| compound | symmetry | system | theory | result |
|---|---|---|---|---|
| TlNiAlF6 | P312, #149 | +2.4% biaxial strain in the (0001) plane | HSE | largest atomic spin magnetic moment 1.804 μ_B; ΔE vs. the undeformed cell 5.435 meV/atom; mean in-plane stress (negative in compression) 2.604 GPa |
| In2RuAlO6 | R-3, #148 | - | r²SCAN | largest atomic spin magnetic moment 0.825 μ_B |